Calculated properties

According to GGA-PBEsol, the band of the Si-O stretch of OH bonded to Si (mixed with the bend of OH bonded to Si; motion of the slab's own bonds; 6 modes per cell) at the reacting site before the step O-H* + SiMe3(NEt2) → O-SiMe2(NEt2)* + CH4 on α-cristobalite SiO2(101) slab bearing 4.9 single silanols (≡Si-OH) per square nanometer of surface (cell area 1.6 nm²) (remark: not checked against measurements; rough, from few k-points) has an in-plane IR intensity per cell (x + y) of 740 km/mol.